Calculated properties

six-coordinated surface site of ScF₃(100), top Sc atom (originally bonded to 6 F) carrying 2 Cl (the surface has 2 F fewer), cell area 1.62 nm²; r²SCAN+rVV10; Bader charge of the Sc atom 2.21 e; total Bader charge of the ligands -1.43 e; outward displacement of the Sc atom -0.28 Å; length of the Sc atom's shortest bond to the surface 2.02 Å; number of the Sc atom's remaining bonds to the surface 4